MoWSi4 [Cmmm], (010) surface, 11.7 Å film; SCAN; work function: 4.6 eV
Mg<sub>6</sub>As<sub>2</sub>BiSb [Fmm2]; SCAN; computed band gap: 0.4 eV
rock salt barium monosulfide(1 1 0) slab, d<sub>slab</sub> = 9.1 Å; DFT-PBE; surface energy: 0.6 J/m2
SiGe<sub>2</sub>N<sub>4</sub> [P2<sub>1</sub>/m]; PET-OMat-S+D3(BJ) (machine-learned potential); shear modulus (Hill average): 87.34 GPa; Young's modulus (Hill average): 228.2 GPa; energy of mixing from Ge3N4 and Si3N4 in the P63/m structure: 8.787 meV/atom
tantalum niobium carbide (Ta<sub>2</sub>NbC<sub>3</sub>) [R32]; PET-MAD-S 1.6 (machine-learned potential); formation energy: -0.3 eV/atom
O3-type sodium thiochromite [R-3m], neutral vacant Cr site, 28-site supercell, all Δμ = 0 relative to the elemental phases; PET-OMat-S (machine-learned potential); formation energy: 3.8 eV
magnesium zinc selenide (MgZn<sub>2</sub>Se<sub>3</sub>) [P3m1], neutral Zn antisite on the Mg site, 24-site supercell, all Δμ = 0 relative to the elemental phases; DFT (LDA) (remark: doubtful: it includes the strain energy of another functional's geometry); formation energy: 1.0 eV
Ag<sub>5</sub>CuSn<sub>2</sub> intermetallic [Pm], Cd replacing Sn (site 4 of 4), doped with 25% cadmium; DFT-PBEsol; density of states within about 0.4 eV of the Fermi level: 0.292 states/eV per atom
ordered InP<sub>0.5</sub>As<sub>0.5</sub>(11-20) slab [R-3m], d<sub>slab</sub> = 3.9 Å; DFT (LDA); density of states within about 0.2 eV of the Fermi level: 0.322 states/eV per atom
InGaAl2O6 [R3]; RPBE (remark: doubtful: it includes the strain energy of another functional's geometry); formation energy: -2.1 eV/atom
MgSn<sub>4</sub>GeO<sub>6</sub> [Pmm2]; rev-vdW-DF2 (remark: doubtful: it includes the strain energy of another functional's geometry); formation energy: -1.6 eV/atom
cubic palladium diselenide, Br replacing Se, 1 out of 16; DFT-PBEsol; substitution energy: 0.2 eV
Mg2Cd3Hg3Se8 [P222]; DFT-r2SCAN; computed widest gap near the Fermi level: 0.751 eV; computed gap between filled and empty levels: 0.751 eV
half-Heusler TiFeSb, Nb replacing Ti, 1 out of 8; RPBE; density of states within about 0.4 eV of the Fermi level: 0.827 states/eV per atom; spin polarisation near the Fermi level: -64.91 %; net spin moment of the cell: 6.849 μB; largest spin moment on one atom: 1.272 μB
ordered Ga<sub>0.25</sub>Al<sub>0.75</sub>N [P3m1], neutral Ga antisite on the Al site (site 1 of 3), 32-site supercell, all Δμ = 0 relative to the elemental phases; optB88-vdW (remark: doubtful: it includes the strain energy of another functional's geometry); formation energy: 2.3 eV
lanthanum yttrium scandium oxide (LaYSc<sub>2</sub>O<sub>6</sub>) [Cm]; DFT-PBEsol; shortest distance between two atoms: 1.987 Å
ordered Zr<sub>0.5</sub>Ti<sub>0.5</sub>Si<sub>2</sub> [F222], neutral vacant Zr site, 36-site supercell, all Δμ = 0 relative to the elemental phases; DFT-r2SCAN (remark: doubtful: it includes the strain energy of another functional's geometry); formation energy: 4.2 eV
TaCu [R-3m], neutral H interstitial, 32-atom cell, Cu-rich; DFT-PBE; formation energy: -0.2 eV
TiO<sub>2</sub> (titanium(IV) oxide) [Fd-3m], Cl replacing O, 1 out of 16; DFT-PBEsol (remark: doubtful: the moment doesn't fit the electron count, so bands are partly filled on this k-mesh); net spin moment of the cell: 0.826 μB; largest spin moment on one atom: 0.223 μB
NbWSeS3 [Cm]; PBE+D3(BJ); computed band gap: 0.0 eV
CrSi2-type tantalum digermanide(0001) slab, d<sub>slab</sub> = 6.8 Å; CHGNet 0.3.0 (machine-learned potential); surface energy: 0.8 J/m2
TaWMo [Fmm2], (010) surface, 6.9 Å film; DFT (LDA); work function: 4.6 eV
yttrium rhodium germanide (YRh<sub>2</sub>Ge<sub>2</sub>) [I4/mmm]; rev-vdW-DF2; density of states within about 0.2 eV of the Fermi level: 0.490 states/eV per atom
rhombohedral antimony(III) iodide [R-3], free-standing 2D crystal, 3-layer-thick film; r2SCAN+rVV10; electron affinity: 3.9 eV
titanium molybdenum silicide (TiMoSi<sub>2</sub>) [P2<sub>1</sub>/m]; optB88-vdW; volume: 15 Å³/atom
Al<sub>2</sub>AsBi(11-20) slab [P3m1], d<sub>slab</sub> = 6.4 Å; DFT-PBE; electron affinity: 4.4 eV
ordered Ga<sub>0.5</sub>Al<sub>0.5</sub>N [P3m1]; DFT-PBE; formation energy: -0.9 eV/atom
ordered CdS<sub>0.8</sub>Se<sub>0.2</sub> [R3m]; DFT-r2SCAN; volume: 26 Å³/atom
ordered NiGe<sub>0.5</sub>Si<sub>0.5</sub>(1 0 0) slab [Pmn2<sub>1</sub>], d<sub>slab</sub> = 5.1 Å; DFT-PBE; mean distance to the nearest neighbour: 2.287 Å; distance between the film's outermost nuclei: 3.358 Å; shortest distance between two atoms: 2.245 Å
rutile-type iridium(IV) oxide(1 0 0) slab, d<sub>slab</sub> = 11.2 Å; vdW-DF-cx; work function: 6.2 eV
PtSeTe(11-20) slab [P3m1], d<sub>slab</sub> = 9.8 Å; DFT-PBEsol; density of states within about 0.2 eV of the Fermi level: 0.291 states/eV per atom
MgPb intermetallic [C2/m], (0 0 1) surface, d<sub>slab</sub> = 5.4 Å; DFT-PBE; density of states within about 0.2 eV of the Fermi level: 0.583 states/eV per atom